First-principles data

Task: estimate the GGA-PBEsol result for a neutral In monovacancy (site 2 of 4) in ordered InP$_{0.75}$Sb$_{0.25}$ in P1 (32-atom cell, chemical potentials of the pure elements).
Answer: formation energy E$_f$ 2.03 eV

Task: estimate the r2SCAN+D3(BJ)-ATM result for a neutral Li-on-Ta antisite in LiBa4Ta3O12 in Im-3m (40-atom cell, from the pure elements) (remark: doubtful).
Answer: formation energy E$_f$ 12.17 eV

Task: estimate the MACE-MPA-0 (machine-learned potential) result for a neutral Ti antisite on the Nb site in Zr$_2$Ti$_3$NbN$_6$ in P3m1 (48-atom cell, chemical potentials of the pure elements).
Answer: formation energy E$_f$ -1.41 eV

Task: estimate the HSE result for neutral O in an interstitial position in Pd$_6$Cu$_2$Ge in P-62m (27-atom cell, chemical potentials of the pure elements) (remark: doubtful: it includes the strain energy of another functional's geometry).
Answer: formation energy E$_f$ 0.85 eV

Task: estimate the DFT-LDA result for neutral H in an interstitial position in ordered Rb$_{0.5}$K$_{1.5}$CuAs in Pm (32-atom cell, chemical potentials of the pure elements) (remark: doubtful: it includes the strain energy of another functional's geometry).
Answer: formation energy E$_f$ 0.35 eV

Q: What does PET-OMat-S (machine-learned potential) give for a neutral Al vacancy in Ca2Rh3Al in R-3m (24-atom cell, from the pure elements)?
A: The formation energy E$_f$ is 2.95 eV.

Task: estimate the TM result for a neutral Si self-interstitial in Sc$_3$Si$_5$ in P31m (Sc-rich case, periodic cell with 24 atoms) (remark: doubtful: it includes the strain energy of another functional's geometry).
Answer: formation energy E$_f$ 2.59 eV

Q: What does PET-OMat-S (machine-learned potential) give for a neutral Sn antisite on the Mg site (site 1 of 2) in Mg$_2$PbSnSe$_4$ in Pmm2 (32-atom cell, chemical potentials of the pure elements)?
A: The formation energy E$_f$ is 1.61 eV.

Task: estimate the PET-OMat-S (machine-learned potential) result for a neutral Sn monovacancy (site 2 of 3) in ordered Sn$_{0.5}$Ge$_{0.5}$ in P-1 (Ge-rich case, periodic cell with 24 atoms).
Answer: formation energy E$_f$ 1.85 eV

Q: What does SevenNet-l3i5 (machine-learned potential) give for a neutral Ir monovacancy (site 1 of 2) in Sc$_3$IrO$_6$ in R-3 (40-atom cell, chemical potentials of the pure elements)?
A: The formation energy E$_f$ is -0.33 eV.

Task: estimate the GGA-PBEsol result for a neutral Li vacancy in LiPdH in P4/mmm (48-atom cell, from the pure elements).
Answer: formation energy E$_f$ 1.12 eV

Task: estimate the r²SCAN result for a neutral Au monovacancy in Pd$_3$Au$_4$Bi in I4/mmm (32-atom cell, chemical potentials of the pure elements).
Answer: formation energy E$_f$ 0.78 eV